bare Mo(110), surface Mo atom (bonded to H and 10 Mo, and to Si of the adsorbate; level with the adsorbate-free surface's top heavy atom; one of 3 alike) beside the adsorbed product of the step SiH2* → SiH* + H* (earlier: SiH4 dissociates at its bond to H, then the fragment gives H to the face), coverage 0.89 per nm²
functional: PBEsol ΔSCF on r2SCAN+rVV10 geometries
remark: its lab check passed, but had no case like this; the product may have lower forms
binding energy Eb of the molybdenum 3d5/2 level with respect to the Fermi energy after calibration to one experimental line: 227.67 eV
Mo 3d5/2 CLS relative to the substrate component: -0.23 eV